amorphous In-Ga-Zn-O (In:Ga:Zn = 1:1:4), O atom (bonded to 1 Ga and 2 Zn; to 1 Ga and 3 Zn without the defect; 3.36 Å from the defect) at an O vacancy holding one H (charge -1; as H on metal; the missing O was bonded to 1 In and 3 Zn; nearest metals Zn at 1.7 Å, Zn at 1.9 Å, Zn at 2.0 Å, In at 2.4 Å and Zn at 3.6 Å)
functional: DFT (r2SCAN)
remark: not checked against measurements; a learned potential made the glass; it may ionize in a larger cell; metals trap two of the electrons, and in HSE06 such forms are almost never as stable as charge +1; includes a lasting rearrangement of the glass; without the cell's charged background, about 0.2 eV higher per unit of positive charge; with the core hole its sign may differ
initial-state O 1s binding-energy shift (relative to its element's mean in the defect-free film): -0.53 eV
initial-state O 1s binding-energy shift (relative to the same atom without the defect): -0.85 eV

amorphous In-Ga-Zn-O (In:Ga:Zn = 2:1:2), O atom (bonded to 2 In and 2 Zn; 3.14 Å from the defect) at an O vacancy holding one H (charge -1; as H on metal; the missing O was bonded to 1 In, 1 Ga and 1 Zn; nearest metals Ga at 1.5 Å, Zn at 1.9 Å, In at 2.0 Å, Zn at 3.4 Å and Zn at 3.7 Å)
functional: DFT (r2SCAN)
remark: not checked against measurements; a learned potential made the glass; it may ionize in a larger cell; metals trap two of the electrons, and in HSE06 such forms are almost never as stable as charge +1; without the cell's charged background, about 0.2 eV higher per unit of positive charge; with the core hole its sign may differ
initial-state O 1s binding-energy shift (relative to its element's mean in the defect-free film): 0.32 eV
initial-state O 1s binding-energy shift (relative to the same atom without the defect): 0.01 eV

a-InZnO (In:Zn = 1:5), O atom (bonded to 2 In and 2 Zn; 2.53 Å from the defect) at an O vacancy (charge +2; the missing O was bonded to 4 Zn; nearest metals Zn at 1.9 Å, Zn at 2.2 Å, Zn at 2.5 Å, Zn at 2.5 Å and Zn at 3.3 Å)
functional: DFT (r2SCAN)
remark: not checked against measurements; a learned potential made the glass; without the cell's charged background, about 0.2 eV higher per unit of positive charge; with the core hole its sign may differ
initial-state O 1s binding-energy shift (relative to its element's mean in the defect-free film): 0.85 eV
initial-state O 1s binding-energy shift (relative to the same atom without the defect): 0.72 eV

amorphous In-Ga-Zn-O (In:Ga:Zn = 1:2:1), O atom (bonded to 2 In, 1 Ga and 1 Zn; 3.71 Å from the defect) at an O vacancy holding one H (charge -1; as H on metal; the missing O was bonded to 1 In, 1 Ga and 1 Zn; nearest metals Zn at 1.7 Å, Ga at 1.9 Å, In at 2.6 Å, Ga at 3.0 Å and Ga at 3.4 Å)
functional: DFT (r2SCAN)
remark: not checked against measurements; a learned potential made the glass; it may ionize in a larger cell; metals trap two of the electrons, and in HSE06 such forms are almost never as stable as charge +1; without the cell's charged background, about 0.2 eV higher per unit of positive charge; with the core hole its sign may differ
initial-state O 1s binding-energy shift (relative to its element's mean in the defect-free film): -0.17 eV
initial-state O 1s binding-energy shift (relative to the same atom without the defect): -0.04 eV

a-GaZnO (Ga:Zn = 5:1), O atom (bonded to 2 Ga and 1 Zn; 3.88 Å from the defect) at interstitial H (charge -1; as a hydroxyl; nearest metals Ga at 2.3 Å, Ga at 2.4 Å, Ga at 2.6 Å, Zn at 2.7 Å and Ga at 3.1 Å)
functional: DFT (r2SCAN)
remark: not checked against measurements; a learned potential made the glass; metals trap two of the electrons; without the cell's charged background, about 0.2 eV higher per unit of positive charge; with the core hole its sign may differ
initial-state O 1s binding-energy shift (relative to its element's mean in the defect-free film): -0.14 eV
initial-state O 1s binding-energy shift (relative to the same atom without the defect): -0.05 eV

a-InZnO (In:Zn = 1:3), O atom (bonded to 4 Zn; 3.91 Å from the defect) at an O vacancy (charge 0; the missing O was bonded to 4 Zn; nearest metals Zn at 1.6 Å, Zn at 1.8 Å, Zn at 1.9 Å, Zn at 2.1 Å and Zn at 3.5 Å)
functional: DFT (r2SCAN)
remark: not checked against measurements; a learned potential made the glass; with the core hole its sign may differ
initial-state O 1s binding-energy shift (relative to its element's mean in the defect-free film): 0.10 eV
initial-state O 1s binding-energy shift (relative to the same atom without the defect): 0.09 eV

amorphous In-Ga-Zn-O (In:Ga:Zn = 2:2:1), O atom (bonded to 2 In and 1 Ga; 3.51 Å from the defect) at interstitial H (charge +1; as a hydroxyl; nearest metals In at 2.7 Å, Zn at 2.9 Å, In at 3.0 Å, Zn at 3.0 Å and In at 3.0 Å)
functional: DFT (r2SCAN)
remark: not checked against measurements; a learned potential made the glass; includes a lasting rearrangement of the glass; without the cell's charged background, about 0.2 eV higher per unit of positive charge; with the core hole its sign may differ
initial-state O 1s binding-energy shift (relative to its element's mean in the defect-free film): -0.40 eV
initial-state O 1s binding-energy shift (relative to the same atom without the defect): -0.20 eV

a-InGaO (In:Ga = 3:1), O atom (bonded to 3 In and 1 Ga; 2.44 Å from the defect) at an O vacancy holding two H (charge 0; as two H on metals; the missing O was bonded to 3 In and 1 Ga; nearest metals Ga at 2.1 Å, In at 2.2 Å, In at 2.2 Å, In at 2.3 Å and In at 3.6 Å)
functional: DFT (r2SCAN)
remark: not checked against measurements; a learned potential made the glass; with the core hole its sign may differ
initial-state O 1s binding-energy shift (relative to its element's mean in the defect-free film): 0.47 eV
initial-state O 1s binding-energy shift (relative to the same atom without the defect): -0.02 eV

amorphous In-Zn oxide (In:Zn = 2:1), O atom (bonded to 3 In; 3.50 Å from the defect) at an O vacancy with one H 4.4 Å away (charge -1; as H on metal; the missing O was bonded to 2 In and 2 Zn; the metals nearest to the vacant site are In at 1.8 Å, In at 2.0 Å, Zn at 2.2 Å, Zn at 3.2 Å and In at 3.5 Å)
functional: DFT (r2SCAN)
remark: not checked against measurements; a learned potential made the glass; the structure isn't a minimum in HSE06; it may ionize in a larger cell; metals trap two of the electrons, and in HSE06 such forms are almost never as stable as charge +1; without the cell's charged background, about 0.2 eV higher per unit of positive charge; with the core hole its sign may differ
initial-state O 1s binding-energy shift (relative to its element's mean in the defect-free film): -0.18 eV
initial-state O 1s binding-energy shift (relative to the same atom without the defect): 0.05 eV

a-InZnO (In:Zn = 5:1), O atom (bonded to 4 In; 3.47 Å from the defect) at an O vacancy with one H 2.1 Å away (charge -1; as H on metal; the missing O was bonded to 3 In; the metals nearest to the vacant site are In at 1.7 Å, In at 1.8 Å, In at 2.2 Å, In at 3.6 Å and In at 3.9 Å)
functional: DFT (r2SCAN)
remark: not checked against measurements; a learned potential made the glass; the structure isn't a minimum in HSE06; metals trap two of the electrons, and in HSE06 such forms are almost never as stable as charge +1; without the cell's charged background, about 0.2 eV higher per unit of positive charge; with the core hole its sign may differ
initial-state O 1s binding-energy shift (relative to its element's mean in the defect-free film): 0.09 eV
initial-state O 1s binding-energy shift (relative to the same atom without the defect): -0.16 eV

amorphous In-Ga-Zn-O (In:Ga:Zn = 3:1:1), interstitial H (charge +1)
functional: DFT (r2SCAN)
remark: not checked against measurements; a learned potential made the glass; without the cell's charged background, about 0.2 eV higher per unit of positive charge; with the core hole its sign may differ; some sites aren't minima in HSE06; some sites include a lasting rearrangement of the glass
initial-state O 1s binding-energy shift (averaged over the O other than a hydroxyl's within 4 Å of the defect, relative to the same atoms without it, mean over 32 sites): 0.10 eV
initial-state O 1s binding-energy shift (averaged over the O other than a hydroxyl's within 4 Å of the defect, relative to the same atoms without it, lowest of 32 sites): -0.18 eV
initial-state O 1s binding-energy shift (averaged over the O other than a hydroxyl's within 4 Å of the defect, relative to the same atoms without it, highest of 32 sites): 0.22 eV

a-GaZnO (Ga:Zn = 2:1), O atom (bonded to 2 Ga and 2 Zn; 3.69 Å from the defect) at an O vacancy (charge 0; the missing O was bonded to 3 Ga; nearest metals Ga at 1.4 Å, Ga at 1.6 Å, Ga at 2.0 Å, Zn at 3.4 Å and Ga at 3.5 Å)
functional: DFT (r2SCAN)
remark: not checked against measurements; a learned potential made the glass; with the core hole its sign may differ
initial-state O 1s binding-energy shift (relative to its element's mean in the defect-free film): 0.29 eV
initial-state O 1s binding-energy shift (relative to the same atom without the defect): 0.01 eV

amorphous In-Ga-Zn-O (In:Ga:Zn = 2:3:1), O atom (bonded to 1 In, 1 Ga and 2 Zn; 1.61 Å from the defect) at interstitial H (charge +1; as a hydroxyl; nearest metals Zn at 2.3 Å, Zn at 2.4 Å, Ga at 2.4 Å, Ga at 2.5 Å and In at 3.0 Å)
functional: DFT (r2SCAN)
remark: not checked against measurements; a learned potential made the glass; without the cell's charged background, about 0.2 eV higher per unit of positive charge; with the core hole its sign may differ
initial-state O 1s binding-energy shift (relative to its element's mean in the defect-free film): 0.17 eV
initial-state O 1s binding-energy shift (relative to the same atom without the defect): -0.02 eV

amorphous In-Ga-Zn-O (In:Ga:Zn = 1:3:2), O atom (bonded to 2 In and 1 Ga; 3.02 Å from the defect) at an O vacancy (charge +2; the missing O was bonded to 1 In and 2 Ga; nearest metals In at 2.2 Å, Ga at 2.4 Å, Ga at 2.8 Å, Ga at 2.9 Å and Zn at 3.0 Å)
functional: DFT (r2SCAN)
remark: not checked against measurements; a learned potential made the glass; without the cell's charged background, about 0.2 eV higher per unit of positive charge; with the core hole its sign may differ
initial-state O 1s binding-energy shift (relative to its element's mean in the defect-free film): -0.26 eV
initial-state O 1s binding-energy shift (relative to the same atom without the defect): -0.06 eV

amorphous In-Ga-Zn oxide (In:Ga:Zn = 3:2:1), O atom (bonded to 2 In, 1 Ga and 1 Zn; 3.42 Å from the defect) at an O vacancy (charge 0; the missing O was bonded to 2 In, 1 Ga and 1 Zn; nearest metals In at 1.7 Å, Ga at 1.8 Å, Zn at 2.2 Å, In at 2.4 Å and In at 3.4 Å)
functional: DFT (r2SCAN)
remark: not checked against measurements; a learned potential made the glass; with the core hole its sign may differ
initial-state O 1s binding-energy shift (relative to its element's mean in the defect-free film): -0.15 eV
initial-state O 1s binding-energy shift (relative to the same atom without the defect): 0.09 eV

a-InGaO (In:Ga = 1:5), O atom (bonded to 3 Ga; 2.49 Å from the defect) at an O vacancy holding one H (charge +1; as H on metal; the missing O was bonded to 1 In and 2 Ga; nearest metals Ga at 1.7 Å, In at 2.2 Å, Ga at 2.8 Å, Ga at 3.0 Å and Ga at 3.3 Å)
functional: DFT (r2SCAN)
remark: not checked against measurements; a learned potential made the glass; includes a lasting rearrangement of the glass; without the cell's charged background, about 0.2 eV higher per unit of positive charge; with the core hole its sign may differ
initial-state O 1s binding-energy shift (relative to its element's mean in the defect-free film): 0.36 eV
initial-state O 1s binding-energy shift (relative to the same atom without the defect): 0.12 eV